Calculated properties

## TiVGeSi$_3$ (C2)
SevenNet-l3i5 (machine-learned potential) results
G$_H$: 70.75 GPa
Young's modulus (Voigt–Reuss–Hill average): 183.5 GPa

## Ag$_2$InSn (Cmmm)
PBE results
θ$_D$ from elastic constants: 100.9 K

## ordered WS$_{1.5}$Te$_{0.5}$ (Pmn2$_1$)
vdW-DF2 results
directional harmonic mean hole mass ⟨1/m$_h$*⟩⁻¹: 0.924 m_0

## NbNiGe (Pnma)
PBE results
cell volume per atom: 14 Å³/atom

## ordered Zr$_{0.5}$Ti$_{0.5}$O$_2$ (P$\bar{3}$m1)
PBE+D3(BJ) results
ρ: 4.374 g/cm³
average nearest-neighbor distance ⟨d$_{NN}$⟩: 2.049 Å
lattice parameter along the a axis: 3.134 Å
length of lattice vector c: 9.065 Å
mean O-site bond distance (CN = 3): 2.049 Å
experiment: Zr0.5Ti0.5O2 (orthorhombic, Pbcn): density 5.15 g/cm³ (theoretical density from unit cell)

## ordered W$_{0.5}$Mo$_{0.5}$Te$_2$, free-standing 2D crystal
PBE results
EA: 3.7 eV

## AlBN$_2$ (P$\bar{4}$m2), +2.4% [100]/[001] shear strain
PBEsol results
calculated lowest direct band-gap energy E$_{dir}$: 2.911 eV

## HfTiCSi (Pmn2$_1$), biaxial ε$_∥$ = +2.4%, (001) plane
PBEsol results
lattice parameter along the a axis: 3.113 Å
lattice constant b: 7.122 Å
length of lattice vector c: 5.097 Å
ρ: 7.832 g/cm³
average nearest-neighbor distance ⟨d$_{NN}$⟩: 2.259 Å
minimum first-shell distance around Ti: 2.120 Å